Relaxed structures from a DFT study of interstitial O near the interface of Hf0.5Zr0.5O2/SiO2 on Si(001)

They can include metastable forms and reference structures, such as a clean host or a free molecule. Learned potentials proposed many of the starting structures, and made any amorphous part.

A periodic cell (H4Hf17O131Si122Zr16), relaxed in r2SCAN:
290
Lattice="10.8885 0 0 0 10.8885 0 1.0861 -0.355 38.0228" pbc="T T T"
O 2.899 2.704 0.126
O 8.339 8.108 0.194
Si 4.068 3.841 0.273
Si 9.491 9.256 0.259
Si 1.63 1.714 0.396
Si 2.028 7.008 0.366
Si 4.14 9.321 0.359
Si 7.565 1.789 0.544
Si 7.238 6.949 0.492
Si 9.251 3.56 0.57
Si 2.859 -0.013 1.529
Si 0.28 8.137 1.538
Si 5.725 2.765 1.62
Si 8.522 0.011 1.709
Si 3.059 5.439 1.716
Si 5.662 8.169 1.735
Si 0.155 2.752 1.848
Si 8.382 5.365 1.76
Si 4.331 1.279 2.863
Si 9.834 6.771 2.997
Si 1.569 9.53 2.988
Si 7.074 9.544 3.031
Si 1.618 4.135 3.079
Si 6.997 4.089 3.115
Si 4.361 6.79 3.127
Si 9.828 1.289 3.184
Si 3.002 2.613 4.246
Si 5.669 -0.003 4.359
Si 8.398 2.701 4.43
Si 2.938 8.193 4.393
Si 8.441 8.151 4.37
Si 0.299 -0.042 4.499
Si 0.263 5.477 4.458
Si 5.725 5.464 4.481
Si 4.49 3.83 5.575
Si 7.067 1.301 5.753
Si 1.648 1.402 5.786
Si 9.75 4.104 5.785
Si 7.073 6.843 5.813
Si 1.522 6.931 5.802
Si 9.754 9.512 5.794
Si 4.302 9.558 5.764
O 3.399 4.478 6.579
Si 8.402 -0.015 7.128
Si 5.76 2.644 7.114
Si 5.663 8.209 7.147
Si 2.964 0.037 7.164
Si 0.24 2.772 7.151
Si 8.405 5.467 7.176
Si 11.066 8.21 7.203
Si 2.678 5.685 7.383
Si 4.305 1.433 8.513
Si 9.722 1.401 8.484
Si 6.992 4.107 8.496
Si 1.564 9.578 8.523
Si 7.011 9.584 8.518
Si 1.419 4.194 8.645
Si 9.712 6.848 8.573
Si 4.275 6.908 8.569
Si 2.935 2.849 9.844
Si 11.048 0.025 9.855
Si 5.665 0.073 9.881
Si 8.333 2.743 9.87
Si 5.624 5.472 9.87
Si 8.335 8.218 9.908
Si 2.925 8.259 9.926
Si 10.984 5.504 10.016
Si 1.553 1.432 11.095
Si 6.959 6.844 11.248
Si 4.335 9.604 11.247
Si 7.008 1.396 11.306
Si 4.297 4.144 11.299
Si 9.607 4.112 11.286
Si 1.555 6.873 11.269
Si 9.689 9.577 11.291
Si 2.943 0.145 12.446
Si 11.041 2.694 12.47
Si 8.277 5.497 12.644
Si 2.944 5.555 12.636
Si 11.083 8.225 12.627
Si 8.311 0 12.723
Si 5.658 2.768 12.687
Si 5.656 8.221 12.657
Si 1.51 4.081 13.746
Si 1.645 9.66 13.787
Si 4.262 1.357 13.972
Si 9.765 1.361 13.965
Si 9.703 6.853 13.97
Si 6.967 4.154 14.094
Si 4.23 6.961 14.078
Si 6.982 9.518 14.182
Si 2.609 2.562 15.104
Si 10.915 5.222 15.106
Si 0.54 0.232 15.213
Si 8.705 3.003 15.23
Si 3.257 8.813 15.253
Si 5.076 10.438 15.273
Si 5.812 5.81 15.362
Si 8.213 7.883 15.496
O 1.546 1.443 15.655
O 9.824 4.121 15.714
O 7.029 6.806 15.81
H 0.822 5.852 16.183
O 3.053 3.374 16.44
O 8.166 2.221 16.562
O 11.186 10.293 16.614
H 5.356 -0.023 16.674
O 2.468 8.681 16.718
O 5.063 5.475 16.77
O 8.89 8.145 16.978
Si 1.27 9.394 17.575
O 6.464 3.621 17.903
Si 7.837 2.772 18.049
Si 2.576 3.415 17.986
O 10.009 5.953 17.996
O 1.049 4.009 18.088
Si 5.286 4.7 18.162
Si 9.765 7.543 18.216
O 11.205 8.28 18.258
O 9.208 3.518 18.543
O 2.659 1.928 18.592
O 3.807 4.24 18.681
Si 10.488 4.541 18.656
O 1.965 10.284 18.733
O 7.405 1.578 19.024
O 5.916 5.626 19.331
Si 2.064 0.79 19.557
O 8.978 7.77 19.645
O 11.45 1.298 19.928
O 6.638 10.128 20.007
O 10.739 4.809 20.223
Si 7.511 0.596 20.29
O 9.11 0.296 20.44
Si 6.376 5.248 20.84
O 2.938 0.62 20.901
Si 10.37 1.058 21.079
O 7.831 4.607 21.095
Si 9.2 8.042 21.234
Hf 5.995 8.85 21.343
O 5.3 4.193 21.479
O 6.367 6.722 21.539
O 10.4 8.992 21.545
O 7.08 1.246 21.694
O 3.271 5.784 21.706
Zr 9.733 4.509 21.837
O 10.022 2.447 21.913
O 4.145 8.268 21.939
O 9.345 6.649 22.109
O 7.868 8.64 22.062
O 2.867 3.168 22.203
Si 3.904 4.391 22.237
O 1.55 7.698 22.192
O 11 0.306 22.374
Si 3.021 7.205 22.418
O 5.39 10.319 22.614
Hf 3.163 1.067 22.813
Zr 0.681 9.248 23.144
O 11.315 4.823 23.176
O 2.57 9.997 23.312
Zr 7.597 6.679 23.377
Hf 6.586 0.881 23.585
O 4.905 1.978 23.626
O 1.597 1.833 23.763
O 3.848 4.62 23.895
O 6.471 5.046 23.853
Hf 10.435 1.568 23.984
O 8.416 1.996 24.041
O 8.869 4.9 23.967
O 3.343 7.219 24.091
O 5.88 7.644 24.101
Hf 1.857 3.843 24.211
Zr 4.432 9.225 24.17
O 11.484 7.85 24.72
Zr 10.442 6.04 24.789
O 8.74 7.487 24.847
O 10.628 10.651 24.794
O 6.259 10.169 24.926
Hf 5.043 5.952 25.027
O 3.723 0.341 25.113
Zr 7.523 3.642 25.064
O 10.997 3.098 25.299
O 1.405 5.488 25.512
O 6.587 1.696 25.594
Zr 4.549 2.228 25.8
O 2.705 3.03 25.951
O 5.595 4.049 25.968
Hf 2.156 7.33 26.065
O 3.715 8.774 26.09
O 6.72 6.281 26.361
O 3.777 6.055 26.566
O 8.631 9.756 26.594
O 9.794 6.001 26.668
Zr 6.825 -0.248 26.815
Hf 8.309 7.593 26.849
Hf 10.534 10.45 26.84
O 1.466 0.795 26.917
O 1.27 9.128 26.933
O 8.005 3.753 26.97
Zr 3.029 10.479 26.974
O 9.94 1.479 27.109
Hf 0.927 2.732 27.2
O 4.726 0.873 27.409
O 6.523 8.79 27.626
Zr 6.5 4.926 27.942
O 1.89 6.873 28.105
O 9.958 7.923 28.12
O 7.299 1.133 28.248
O 10.398 3.927 28.266
O 2.246 3.758 28.39
Hf 8.885 2.511 28.46
O 4.907 3.632 28.468
Zr 3.351 5.471 28.553
O 8.024 6.175 28.612
Hf 9.956 5.862 28.832
O 5.212 6.392 28.92
O 10.61 10.338 28.934
O 2.775 9.7 28.957
Zr 11.711 8.514 29.06
Zr 5.618 1.875 29.269
O 0.911 1.865 29.428
O 7.295 3.467 29.473
Hf 5.779 8.318 29.464
O 5.42 10.454 29.718
O 3.735 1.487 29.958
O 11.077 6.923 30.207
Hf 2.357 2.945 30.277
O 9.256 1.88 30.354
O 2.921 5.079 30.451
O 7.384 8.179 30.46
Hf 3.62 10.348 30.597
Zr 10.888 0.487 30.669
O 9.543 4.678 30.803
O 4.421 8.457 30.976
O 0.903 9.358 30.982
O 5.837 2.514 31.323
Zr 7.917 3.249 31.489
O 1.978 0.854 31.682
O 1.043 3.679 31.713
Si 10.574 4.503 32.025
Si 7.711 8.406 32.025
O 3.488 3.346 32.162
O 7.081 4.961 32.153
Hf 11.165 7.858 32.229
O 2.397 7.207 32.341
O 9.174 7.853 32.296
O 9.88 0.113 32.386
O 7.463 9.96 32.373
Si 4.832 2.589 32.603
Zr 2.512 5.168 32.552
O 7.787 1.706 32.724
O 11.221 5.807 32.711
O 3.221 9.828 32.778
O 6.506 7.607 32.864
Si 8.398 0.246 33.011
O 4.286 1.1 32.984
O 4.738 5.946 33.047
Hf 4.06 7.946 33.044
Si 2.767 0.468 33.074
O 9.76 3.59 33.134
Si 6.385 5.952 33.189
O 5.45 3.316 33.927
O 11.209 8.716 34.016
O 1.944 0.771 34.395
O 2.432 5.195 34.513
O 8.241 0.053 34.63
O 7.199 5.833 34.597
Si 9.992 3.433 34.793
O 3.413 7.609 34.905
O 11.519 2.877 35.126
O 8.802 2.5 35.325
O 9.268 7.465 35.327
O 3.496 2.547 35.405
O 9.651 4.906 35.356
Si 10.764 8.139 35.447
Si 1.968 1.957 35.512
Si 5.123 2.805 35.457
Si 2.441 6.449 35.535
Si 7.819 1.239 35.642
O 6.208 1.579 35.619
Si 8.502 6.055 35.556
O 11.824 6.977 35.823
O 5.452 3.822 36.691
O 10.825 9.226 36.684
O 1.879 1.278 36.982
O 2.853 5.855 36.993
O 8.19 0.773 37.133
O 7.891 5.984 37.059
H 5.889 9.525 37.173
H 10.839 3.619 37.267
O 4.166 7.81 37.914

A periodic cell (H4Hf17O131Si122Zr16), relaxed in r2SCAN:
290
Lattice="10.8885 0 0 0 10.8885 0 1.0861 -0.355 38.0228" pbc="T T T"
O 2.865 2.727 0.142
O 8.36 8.08 0.196
Si 4.058 3.839 0.28
Si 2.087 7.053 0.341
Si 9.49 9.25 0.251
Si 1.614 1.715 0.413
Si 4.162 9.388 0.421
Si 7.536 1.753 0.544
Si 7.233 6.947 0.492
Si 9.207 3.534 0.579
Si 0.324 8.147 1.478
Si 2.852 0.033 1.615
Si 5.698 2.732 1.617
Si 8.503 -0.012 1.716
Si 3.068 5.46 1.716
Si 5.673 8.179 1.747
Si 8.351 5.348 1.768
Si 0.123 2.742 1.852
Si 9.906 6.75 2.889
Si 4.308 1.35 2.98
Si 1.551 9.515 3.001
Si 6.961 4.044 3.109
Si 1.604 4.136 3.057
Si 4.376 6.801 3.139
Si 7.072 9.531 3.064
Si 9.804 1.266 3.189
Si 8.554 8.105 4.242
Si 5.652 -0.002 4.409
Si 2.959 2.723 4.38
Si 8.367 2.672 4.434
Si 0.259 5.468 4.422
Si 2.928 8.184 4.404
Si 5.676 5.394 4.478
Si 0.264 10.816 4.508
Si 7.321 6.62 5.575
Si 1.596 1.387 5.792
Si 6.982 1.363 5.797
Si 9.793 4.037 5.751
Si 4.264 4.085 5.812
Si 1.569 6.847 5.788
Si 9.722 9.473 5.796
Si 4.197 9.625 5.798
O 6.607 7.75 6.487
Si 8.334 -0.016 7.134
Si 2.911 5.488 7.146
Si 2.898 0.079 7.205
Si 0.227 2.719 7.151
Si 5.635 2.735 7.155
Si 8.478 5.363 7.151
Si 11.091 8.165 7.173
Si 5.454 8.45 7.381
Si 9.689 1.372 8.486
Si 6.988 4.107 8.502
Si 1.54 4.151 8.508
Si 9.709 6.836 8.536
Si 1.534 9.555 8.529
Si 4.286 1.431 8.562
Si 4.216 6.845 8.57
Si 6.969 9.697 8.654
Si 11.023 0.007 9.86
Si 8.325 2.737 9.874
Si 2.926 2.834 9.87
Si 5.636 5.485 9.878
Si 11.067 5.488 9.904
Si 2.89 8.222 9.926
Si 8.323 8.213 9.896
Si 5.648 0.15 9.993
Si 1.537 1.412 11.1
Si 9.663 4.116 11.218
Si 4.32 9.578 11.248
Si 4.301 4.151 11.302
Si 6.965 6.85 11.256
Si 1.532 6.859 11.273
Si 9.669 9.565 11.296
Si 7.01 1.45 11.374
Si 2.931 0.124 12.448
Si 11.039 2.689 12.464
Si 8.316 5.492 12.607
Si 2.939 5.556 12.636
Si 11.064 8.213 12.631
Si 8.304 0.002 12.736
Si 5.651 2.802 12.728
Si 5.657 8.219 12.668
Si 1.509 4.074 13.742
Si 1.631 9.647 13.793
Si 4.254 1.351 13.97
Si 9.764 1.361 13.968
Si 9.696 6.845 13.977
Si 6.993 4.18 14.093
Si 4.227 6.957 14.082
Si 6.977 9.524 14.193
Si 2.602 2.553 15.104
Si 10.92 5.218 15.107
Si 0.533 0.225 15.218
Si 8.71 3.007 15.232
Si 3.251 8.808 15.255
Si 5.066 10.438 15.28
Si 5.821 5.82 15.364
Si 8.211 7.89 15.502
O 1.542 1.433 15.659
O 9.836 4.114 15.723
O 7.013 6.835 15.833
H 0.832 5.85 16.18
O 3.05 3.367 16.438
O 8.161 2.225 16.559
O 11.182 10.289 16.62
H 5.339 -0.02 16.681
O 2.466 8.675 16.721
O 5.069 5.455 16.762
O 8.9 8.15 16.978
Si 1.269 9.391 17.579
O 6.459 3.608 17.918
Si 2.574 3.412 17.984
O 10.009 5.951 17.994
Si 7.837 2.766 18.051
O 1.047 4.005 18.086
Si 5.285 4.693 18.162
Si 9.768 7.541 18.218
O 11.209 8.276 18.267
O 9.206 3.516 18.542
O 2.66 1.927 18.593
O 3.803 4.24 18.678
Si 10.487 4.538 18.654
O 1.969 10.282 18.734
O 7.416 1.563 19.017
O 5.914 5.625 19.328
Si 2.065 0.788 19.557
O 8.978 7.766 19.645
O 11.45 1.294 19.925
O 6.641 10.12 20.005
O 10.739 4.807 20.221
Si 7.515 0.588 20.288
O 9.112 0.287 20.444
Si 6.377 5.245 20.836
O 2.939 0.618 20.901
Si 10.372 1.054 21.078
O 7.831 4.604 21.091
Si 9.201 8.039 21.234
Hf 5.996 8.845 21.342
O 5.3 4.189 21.474
O 6.368 6.718 21.536
O 10.4 8.988 21.545
O 7.08 1.242 21.689
O 3.272 5.78 21.703
Zr 9.733 4.505 21.835
O 10.023 2.443 21.911
O 4.145 8.265 21.936
O 9.346 6.645 22.108
O 7.868 8.636 22.062
O 2.867 3.165 22.201
Si 3.905 4.387 22.234
O 1.55 7.695 22.189
O 11.005 0.304 22.373
Si 3.022 7.201 22.416
O 5.391 10.316 22.611
Hf 3.164 1.064 22.813
Zr 0.683 9.245 23.143
O 11.316 4.819 23.174
O 2.572 9.993 23.311
Zr 7.597 6.675 23.374
Hf 6.586 0.879 23.581
O 4.907 1.976 23.623
O 1.598 1.83 23.763
O 6.472 5.042 23.849
O 3.85 4.616 23.893
Hf 10.437 1.565 23.983
O 8.417 1.992 24.037
O 8.87 4.896 23.964
O 3.344 7.216 24.089
O 5.881 7.641 24.098
Hf 1.859 3.84 24.209
Zr 4.433 9.221 24.167
O 11.485 7.846 24.718
Zr 10.443 6.036 24.786
O 8.742 7.483 24.844
O 10.628 10.647 24.791
O 6.261 10.166 24.921
Hf 5.044 5.948 25.024
O 3.725 0.339 25.109
Zr 7.524 3.638 25.061
O 10.998 3.096 25.297
O 1.407 5.485 25.509
O 6.589 1.693 25.59
Zr 4.55 2.226 25.797
O 2.706 3.027 25.949
O 5.597 4.046 25.965
Hf 2.157 7.327 26.062
O 3.717 8.772 26.087
O 6.723 6.277 26.358
O 3.779 6.052 26.563
O 8.633 9.753 26.591
O 9.796 5.997 26.666
Zr 6.827 -0.25 26.81
Hf 8.311 7.589 26.846
Hf 10.535 10.447 26.837
O 1.466 0.792 26.912
O 1.271 9.125 26.929
O 8.007 3.75 26.967
Zr 3.03 10.477 26.969
O 9.941 1.477 27.106
Hf 0.928 2.73 27.198
O 4.727 0.871 27.405
O 6.523 8.787 27.618
Zr 6.502 4.923 27.939
O 1.893 6.87 28.103
O 9.959 7.92 28.117
O 7.3 1.13 28.244
O 10.399 3.924 28.265
O 2.247 3.755 28.388
Hf 8.887 2.507 28.458
O 4.909 3.629 28.465
Zr 3.353 5.467 28.551
O 8.025 6.171 28.609
Hf 9.957 5.859 28.83
O 5.214 6.389 28.916
O 10.612 10.335 28.931
O 2.775 9.7 28.952
Zr 11.713 8.511 29.056
Zr 5.62 1.872 29.267
O 0.912 1.862 29.425
O 7.297 3.464 29.471
Hf 5.782 8.316 29.455
O 5.423 10.454 29.713
O 3.736 1.486 29.955
O 11.079 6.92 30.204
Hf 2.357 2.943 30.276
O 9.257 1.876 30.351
O 2.924 5.075 30.448
O 7.386 8.173 30.452
Hf 3.622 10.349 30.59
Zr 10.89 0.484 30.666
O 9.545 4.672 30.806
O 4.422 8.455 30.963
O 0.905 9.355 30.977
O 5.838 2.512 31.322
Zr 7.919 3.245 31.486
O 1.977 0.856 31.68
O 1.045 3.676 31.714
Si 10.575 4.499 32.029
Si 7.714 8.402 32.016
O 3.49 3.345 32.161
O 7.082 4.957 32.152
Hf 11.168 7.853 32.224
O 2.401 7.203 32.328
O 9.177 7.853 32.29
O 9.881 0.107 32.382
O 7.463 9.958 32.358
Si 4.834 2.587 32.604
Zr 2.514 5.166 32.55
O 7.79 1.702 32.721
O 11.222 5.805 32.712
O 3.223 9.828 32.764
O 6.509 7.604 32.856
Si 8.398 0.24 33.002
O 4.286 1.099 32.984
O 4.741 5.945 33.044
Hf 4.067 7.946 33.025
Si 2.768 0.466 33.07
O 9.765 3.584 33.14
Si 6.388 5.95 33.186
O 5.449 3.312 33.93
O 11.216 8.704 34.014
O 1.946 0.762 34.394
O 2.437 5.208 34.511
O 8.237 0.039 34.62
O 7.202 5.83 34.594
Si 9.994 3.421 34.8
O 3.416 7.632 34.885
O 11.523 2.867 35.136
O 8.806 2.481 35.325
O 9.278 7.45 35.323
O 3.497 2.536 35.41
O 9.646 4.891 35.366
Si 10.769 8.133 35.447
Si 1.97 1.941 35.519
Si 5.124 2.794 35.459
Si 2.459 6.469 35.525
Si 7.818 1.223 35.636
O 6.209 1.568 35.615
Si 8.502 6.047 35.557
O 11.841 6.985 35.84
O 5.453 3.806 36.697
O 10.808 9.23 36.676
O 1.884 1.257 36.987
O 2.926 5.893 36.971
O 8.187 0.743 37.124
O 7.882 5.989 37.057
H 10.793 3.594 37.276
H 5.917 9.642 37.262
O 4.214 7.876 37.914

A periodic cell (H4Hf17O131Si122Zr16), relaxed in r2SCAN:
290
Lattice="10.8885 0 0 0 10.8885 0 1.0861 -0.355 38.0228" pbc="T T T"
O 2.885 2.761 0.13
O 8.362 8.148 0.19
Si 9.501 9.309 0.242
Si 4.057 3.897 0.27
Si 1.624 1.762 0.411
Si 2.07 7.093 0.354
Si 4.162 9.427 0.405
Si 7.245 7.005 0.492
Si 7.546 1.845 0.554
Si 9.223 3.619 0.591
Si 0.314 8.197 1.495
Si 2.872 0.084 1.603
Si 5.715 2.847 1.629
Si 8.529 0.07 1.691
Si 3.061 5.5 1.718
Si 5.679 8.233 1.738
Si 0.139 2.803 1.848
Si 8.354 5.423 1.792
Si 4.315 1.442 2.943
Si 9.884 6.825 2.932
Si 1.578 9.56 2.994
Si 7.089 9.621 3.017
Si 1.598 4.19 3.076
Si 4.383 6.839 3.123
Si 9.819 1.334 3.19
Si 6.956 4.156 3.16
Si 5.681 0.104 4.333
Si 8.538 8.227 4.263
Si 2.977 2.779 4.38
Si 8.379 2.751 4.434
Si 0.249 5.524 4.442
Si 2.955 8.213 4.394
Si 0.307 -0.011 4.482
Si 5.686 5.53 4.551
Si 7.221 6.918 5.67
Si 4.332 9.637 5.7
Si 1.645 1.404 5.796
Si 7.012 1.411 5.779
Si 4.278 4.129 5.827
Si 9.75 4.128 5.788
Si 1.597 6.866 5.804
Si 9.787 9.538 5.782
Si 5.928 8.409 6.911
Si 8.42 0.057 7.095
Si 0.205 2.72 7.136
Si 2.977 0.028 7.167
Si 5.646 2.749 7.15
Si 2.812 5.389 7.175
Si 8.388 5.495 7.162
Si 0.216 8.174 7.17
O 5.184 7.243 7.752
Si 4.321 1.393 8.539
Si 9.733 1.379 8.492
Si 1.501 4.058 8.538
Si 6.981 4.115 8.513
Si 9.748 6.821 8.548
Si 1.584 9.528 8.509
Si 7.106 9.641 8.497
Si 4.086 6.556 8.726
Si 11.049 -0.036 9.844
Si 5.691 0.023 9.876
Si 8.333 2.715 9.856
Si 2.935 2.753 9.875
Si 11.069 5.435 9.914
Si 2.89 8.163 9.933
Si 8.344 8.172 9.878
Si 5.595 5.32 10.007
Si 1.546 1.349 11.113
Si 9.66 4.073 11.227
Si 6.954 6.801 11.237
Si 4.352 9.519 11.213
Si 7.016 1.353 11.308
Si 1.539 6.796 11.284
Si 9.688 9.514 11.286
Si 4.28 4.003 11.393
Si 2.964 0.059 12.437
Si 11.043 2.64 12.463
Si 8.312 5.452 12.601
Si 11.074 8.158 12.632
Si 8.318 -0.05 12.717
Si 5.67 2.665 12.745
Si 2.94 5.486 12.654
Si 5.663 8.167 12.66
Si 1.506 4.017 13.756
Si 1.657 9.586 13.785
Si 4.265 1.262 14
Si 9.768 1.309 13.963
Si 9.702 6.794 13.976
Si 6.998 4.109 14.072
Si 4.234 6.899 14.076
Si 6.985 9.468 14.183
Si 2.609 2.494 15.108
Si 10.92 5.167 15.114
Si 0.544 0.168 15.202
Si 8.715 2.956 15.23
Si 5.827 5.755 15.35
Si 3.258 8.74 15.265
Si 5.078 10.354 15.301
Si 8.216 7.833 15.494
O 1.545 1.378 15.659
O 9.833 4.067 15.729
O 7.029 6.762 15.813
H 0.83 5.805 16.184
O 3.051 3.318 16.438
O 8.159 2.183 16.559
O 11.186 10.227 16.6
H 5.359 -0.112 16.704
O 2.468 8.618 16.73
O 5.071 5.41 16.752
O 8.892 8.104 16.976
Si 1.269 9.344 17.576
O 6.467 3.581 17.918
Si 7.84 2.732 18.049
Si 2.575 3.374 17.984
O 10.004 5.912 17.995
O 1.05 3.971 18.087
Si 5.287 4.66 18.158
Si 9.763 7.503 18.217
O 11.204 8.235 18.267
O 9.211 3.475 18.544
O 2.658 1.89 18.595
O 3.806 4.203 18.673
Si 10.489 4.501 18.655
O 1.959 10.248 18.728
O 7.41 1.531 19.014
O 5.909 5.598 19.323
Si 2.056 0.752 19.555
O 8.975 7.737 19.645
O 11.441 1.262 19.922
O 6.633 10.098 20.009
O 10.738 4.777 20.221
Si 7.508 0.565 20.29
O 9.104 0.265 20.451
Si 6.371 5.227 20.833
O 2.925 0.589 20.903
Si 10.365 1.034 21.079
O 7.827 4.588 21.091
Si 9.198 8.02 21.232
Hf 5.989 8.826 21.348
O 5.295 4.174 21.477
O 6.361 6.701 21.532
O 10.396 8.972 21.543
O 7.072 1.227 21.688
O 3.267 5.766 21.709
Zr 9.729 4.488 21.835
O 10.018 2.426 21.908
O 4.136 8.252 21.935
O 9.344 6.628 22.109
O 7.865 8.616 22.06
O 2.863 3.151 22.2
Si 3.901 4.373 22.238
O 1.542 7.679 22.196
O 10.998 0.289 22.377
Si 3.015 7.189 22.419
O 5.386 10.302 22.614
Hf 3.155 1.052 22.812
Zr 0.676 9.233 23.144
O 11.309 4.808 23.174
O 2.564 9.98 23.315
Zr 7.593 6.663 23.373
Hf 6.581 0.869 23.58
O 4.9 1.965 23.618
O 1.592 1.821 23.764
O 3.846 4.601 23.897
O 6.465 5.033 23.855
Hf 10.431 1.556 23.984
O 8.411 1.985 24.038
O 8.864 4.887 23.968
O 3.339 7.205 24.092
O 5.875 7.633 24.091
Hf 1.85 3.832 24.211
Zr 4.426 9.213 24.169
O 11.477 7.84 24.722
Zr 10.437 6.03 24.786
O 8.734 7.478 24.841
O 10.622 10.642 24.797
O 6.251 10.162 24.927
Hf 5.037 5.942 25.027
O 3.715 0.336 25.106
Zr 7.518 3.631 25.065
O 10.992 3.089 25.299
O 1.4 5.48 25.509
O 6.582 1.69 25.589
Zr 4.541 2.225 25.787
O 2.698 3.023 25.953
O 5.59 4.042 25.974
Hf 2.15 7.324 26.067
O 3.708 8.769 26.089
O 6.713 6.283 26.36
O 3.772 6.051 26.566
O 8.623 9.757 26.59
O 9.789 6.001 26.667
Zr 6.82 -0.244 26.813
Hf 8.304 7.593 26.844
Hf 10.527 10.448 26.843
O 1.458 0.793 26.918
O 1.266 9.128 26.93
O 8 3.755 26.97
Zr 3.022 10.479 26.967
O 9.933 1.478 27.112
Hf 0.923 2.732 27.204
O 4.716 0.882 27.403
O 6.515 8.795 27.623
Zr 6.497 4.932 27.944
O 1.884 6.873 28.105
O 9.956 7.929 28.11
O 7.29 1.14 28.247
O 10.393 3.93 28.266
O 2.241 3.763 28.392
Hf 8.88 2.514 28.461
O 4.901 3.649 28.483
Zr 3.352 5.474 28.557
O 8.022 6.183 28.611
Hf 9.954 5.868 28.829
O 5.211 6.403 28.922
O 10.604 10.342 28.937
O 2.771 9.706 28.951
Zr 11.709 8.52 29.057
Zr 5.611 1.883 29.27
O 0.906 1.87 29.43
O 7.293 3.476 29.473
Hf 5.779 8.33 29.462
O 5.413 10.467 29.716
O 3.729 1.498 29.959
O 11.071 6.934 30.204
Hf 2.349 2.956 30.281
O 9.251 1.886 30.355
O 2.91 5.091 30.453
O 7.386 8.207 30.458
Hf 3.61 10.36 30.592
Zr 10.883 0.495 30.672
O 9.543 4.687 30.804
O 4.416 8.47 30.968
O 0.909 9.369 30.979
O 5.835 2.525 31.324
Zr 7.914 3.261 31.489
O 1.973 0.871 31.686
O 1.04 3.688 31.72
Si 10.572 4.516 32.028
Si 7.713 8.424 32.024
O 3.487 3.363 32.16
O 7.081 4.974 32.157
Hf 11.167 7.869 32.225
O 2.399 7.219 32.334
O 9.176 7.87 32.294
O 9.879 0.129 32.395
O 7.465 9.975 32.386
Si 4.83 2.606 32.605
Zr 2.511 5.183 32.558
O 7.787 1.723 32.729
O 11.221 5.821 32.711
O 3.221 9.847 32.77
O 6.506 7.622 32.856
Si 8.398 0.264 33.022
O 4.282 1.12 32.993
Hf 4.065 7.964 33.03
Si 2.765 0.485 33.076
O 9.758 3.608 33.141
O 4.74 5.963 33.051
Si 6.387 5.969 33.191
O 5.445 3.341 33.926
O 11.22 8.731 34.008
O 1.943 0.79 34.399
O 2.433 5.234 34.52
O 8.238 0.082 34.642
O 7.205 5.859 34.599
Si 9.989 3.457 34.8
O 3.416 7.656 34.891
O 11.514 2.896 35.14
O 8.793 2.531 35.33
O 9.278 7.492 35.322
O 3.489 2.575 35.406
O 9.654 4.933 35.358
Si 10.772 8.169 35.443
Si 1.965 1.974 35.519
Si 5.115 2.835 35.458
Si 2.455 6.497 35.532
Si 7.809 1.272 35.648
O 6.199 1.608 35.62
Si 8.508 6.085 35.556
O 11.837 7.016 35.84
O 5.445 3.86 36.684
O 10.823 9.273 36.664
O 1.884 1.298 36.992
O 2.915 5.93 36.984
O 8.171 0.823 37.147
O 7.9 6.028 37.062
H 5.908 9.657 37.229
H 10.8 3.699 37.29
O 4.194 7.92 37.928
